Simulation summary

As1 Ga1 In1 Sb1 (space group P4/mmm), under 1.5 GPa by CHGNet 0.3.0 (machine-learned potential) -> average volume per atom 23.8 Å³ per atom
K2 O5 Sn2 (space group C2/m) by r²SCAN -> photon energy at which the absorption coefficient reaches 10 μm⁻¹ 3.415 eV, optical reflectivity at a wavelength of 589 nm 10.03 %, n at 589 nm 1.925, absorption index k at 589 nm 0.057, n at 193 nm 1.667, absorption index k at 193 nm 0.393